{"formula": "reduced-density amorphous InGaZnO4 (ρ = 5.24 g cm⁻³)", "case": "Zn atom (neighbours O at 1.99, 2.00 and 2.03 Å; H at 1.73 Å; nearest metal Zn at 2.73 Å; 1.73 Å from the defect) at an O vacancy holding one H (charge +1; as H on metal; the missing O was bonded to 1 In, 1 Ga and 1 Zn; nearest metals In at 2.1 Å, Zn at 2.4 Å, Ga at 3.3 Å, In at 3.5 Å and Zn at 3.7 Å)", "xc": "r2SCAN ΔSCF", "remark": "not checked against measurements; a learned potential made the glass; includes a lasting rearrangement of the glass; without the cell's charged background, about 0.2 eV higher per unit of positive charge", "ΔBE(Zn 2p) relative to the Zn mean in the defect-free film [eV]": 0.28}